First-principles data

dimer-reconstructed Si(100)-(2×1) surface with each dimer atom capped by one H, etch step (*Si)SiCl3 + Cl(g) → *Si• + SiCl4(g) (Cl• breaking the last Si-Si back bond; once the site has reacted with 2 HCl), 1.18 nm² cell by r2SCAN+rVV10 (remark: not checked against measurements; its electronic state is in doubt) => desorption energy of the gaseous reaction product 0.34 eV
β-Si3N4(0001) terminated with 6.0 OH/nm² and 6.0 NH/nm², etch step (*N)2(*NH)SiF + HF(g) + H2O(g) → (*N)(*NH)SiF2 + *NH + H2O(g) (HF breaking the Si-N back bond (to *N), with H2O as the proton's relay), 1.50 nm² cell by r2SCAN+rVV10 (remark: not checked against measurements; a better way to the gas may need less; the surface is metastable, as it has a lower form) => desorption energy of the gaseous reaction product 0.54 eV
a-SiO2 (4.1 F/nm²), etch step (*O)SiF3 + CH3F(g) → *OCH3 + SiF4(g) (CH3F breaking the last Si-O back bond; once the site has reacted with 1 HF), at the Si that starts bonded to F at 1.56, F at 1.57, F at 1.57 and O at 1.61 Å, whose 1.61 Å bond breaks, 1.45 nm² cell by r2SCAN+rVV10 (remark: not checked against measurements; a better way to the gas may need less; one patch of a glass that a learned potential made; one site of one small amorphous model; the surface is metastable, as it has a lower form) => energy required to desorb the volatile reaction product 0.41 eV
tetragonal SrTiO3(001) (clean, SrO-terminated), etch step *OH + *OH → *O + H2O(g) (H2O forming from OH and a neighbouring OH; once the site has reacted with 2 HCl), 1.21 nm² cell by ωB97M-V//r2SCAN+rVV10 (remark: not checked against measurements; the product is barely a minimum) => desorption energy of the gaseous reaction product 1.03 eV
Cl/Si(001)-(2×1) surface, reaction AsH3(g) + Cl* → AsH2* + HCl(g) (exchange with a surface group; the two bonds swap partners) at a surface Ge atom next to Si, 2.36 nm² cell by rev-vdW-DF2//r2SCAN+rVV10 (remark: not checked against measurements; includes a rearrangement after desorption) => ΔE for desorption of the volatile product -0.17 eV
monoclinic HfO2(-111) ALD starting surface with 2.3 terminal hydroxyls and 2.3 bridging hydroxyls (OH) per nm², reaction O-H* + Hf(NMe2)4 → O-Hf(NMe2)3* + HNMe2 (first ligand exchange), 1.31 nm² cell by r2SCAN+rVV10 (remark: not checked against measurements; includes a rearrangement after desorption) => energy cost of desorbing the gaseous product from the surface -0.12 eV
α-Al2O3(0001), hydroxylated, 15.3 bridging OH groups/nm², reaction O-H* + Ta(NMe2)5 → O-Ta(NMe2)4* + HNMe2 (first ligand exchange), 1.37 nm² cell by rev-vdW-DF2//r2SCAN+rVV10 (remark: not checked against measurements; includes a rearrangement after desorption; other bonds change too) => energy cost of desorbing the gaseous product from the surface -0.53 eV
(110) surface of tantalum carrying 3.3 Br per nm² on the terrace, etch step *TaBr3 + *Br → TaBr4(g) (the Ta is an adatom, and takes Br from the terrace), 1.23 nm² cell by rev-vdW-DF2//r2SCAN+rVV10 (remark: not checked against measurements; its electronic state is in doubt; the open-shell product is less sure) => desorption energy of the gaseous reaction product 4.68 eV
(110) surface of molybdenum carrying 0.9 Cl per nm² on the terrace, etch step *MoOCl2 + *Cl → MoOCl3(g) (the Mo is an adatom, and takes Cl from the terrace), 1.12 nm² cell by r2SCAN+rVV10 (remark: not checked against measurements; a structure isn't fully relaxed; the open-shell product is less sure) => energy cost of releasing the gaseous product from its lowest adsorbed form found 5.65 eV
H-passivated Ge(001)-(2×1), reaction H* + H* → H2(g) (recombinative desorption; both atoms leave one Ge atom) with both atoms from the first of two neighbouring top atoms that aren't dimerised (GeH-H and SnH-H), 2.56 nm² cell by ωB97M-V//r2SCAN+rVV10 (remark: not checked against measurements; includes a rearrangement after desorption) => energy cost of desorbing the gaseous product from the surface -0.17 eV
clean TiN(100) surface, etch step *NH2 + *NH → *N + NH3(g) (NH3 forming from NH2 and a neighbouring NH; once the site has reacted with 3 HCl), 1.16 nm² cell by r2SCAN+rVV10 (remark: not checked against measurements; its electronic state is in doubt) => desorption energy of the gaseous reaction product 1.35 eV
bare monoclinic ZrO2(001), etch step *Zr + *OH + HF(g) → *Zr-F + H2O(g) (HF turning OH into H2O; once the site has reacted with 1 HF), 1.07 nm² cell by r2SCAN+rVV10 (remark: not checked against measurements; a better way to the gas may need less; the surface is metastable, as it has a lower form) => desorption energy of the gaseous reaction product 1.82 eV